Rh2Si3Bi (space group No. 166) by r2SCAN -> net magnetic moment μ 0.00 μ_B/atom
Cr2SeSI2 (space group P21/m), transition: Curie by HSE06 fit to orders -> mean-field Curie temperature from HSE06 energy mapping 310 K, θCW (HSE06, fit to magnetic configurations) 309 K, magnon bandwidth from HSE06 energy mapping 79 meV, spin-wave stiffness constant from a fit to HSE06 energies of magnetic configurations 90 meV Å²
Co3Fe (space group No. 123) by r2SCAN -> magnetic polarization (J = μ_0M) from r2SCAN 2.24 T
ZnBe2Te3 (space group P63/mmc) by r²SCAN+rVV10 -> V/N 27.1 Å³/atom
CuLaSiTe4 (space group No. 2) by r²SCAN+rVV10 -> net magnetic moment μ 0.00 μ_B/atom
SnLi4Te4 (space group No. 41) by HSEsol -> formation energy per atom -0.81 eV per atom
eta-Ta2N3 (space group No. 62) by HSE06 -> calculated bandgap energy 0.00 eV
Al8Fe7 (space group No. 123), double counting: fixed, bands: pbesol, kelvin: 600 by PBEsol+DMFT at 600 K with a fixed double counting, paramagnetic -> band gap of the paramagnetic state from DMFT 0.0 eV, ratio of the DMFT effective mass to the band mass 2.19, DMFT-calculated electronic heat capacity coefficient per f.u. 118.9 mJ/(mol K²), largest screened local moment along one axis from paramagnetic DMFT 0.96 Bohr magnetons, largest equal-time local moment ⟨m_z²⟩^(1/2) from dynamical mean-field theory (DMFT) 1.90 Bohr magnetons
SnAlGaCdP4 (space group No. 82) by r2SCAN -> net magnetic moment μ 0.00 μ_B/atom
Tl3In2O10H5 (space group No. 62), (010) surface by r²SCAN+rVV10 -> ionization potential 7.14 eV
Co4ZrHfSi2 (space group No. 2) by r2SCAN -> density ρ 8.64 g cm⁻³, E_hull (compound itself excluded from the hull) 91 meV atom⁻¹, cohesion energy 5.59 eV per atom, density of states at the Fermi level 0.43 per eV per atom
CuZn9O10 (space group Cm) by r²SCAN+U+rVV10 -> formation energy per atom -1.57 eV per atom
VMnZn3N4 (space group No. 3) by r2SCAN -> net magnetic moment μ 0.00 μ_B/atom
Ga4As3P (space group No. 121) by r2SCAN -> bulk modulus K 76 GPa
GeTaN3 (space group Pnma) by r2SCAN -> calculated minimum direct band gap 1.93 eV
Sn6PbGeS8 (space group No. 146) by optB88-vdW -> V/N 26.4 Å³/atom